- YCoNi (Imma, #74): r²SCAN, harmonic lowest zone-center optical phonon frequency from r2SCAN (imaginary modes shown as negative) 116 cm-1, highest zone-centre mode frequency from r²SCAN, neglecting LO–TO splitting 248 cm-1, r2SCAN frequency of the softest cell-doubling mode (imaginary shown as negative) 52 cm-1, max. imag. phonon freq. (r2SCAN, listed as negative, 0 if none) 0 cm-1, highest phonon frequency calculated with r2SCAN 248 cm-1, centre of gravity of the r²SCAN vibrational density of states 158 cm-1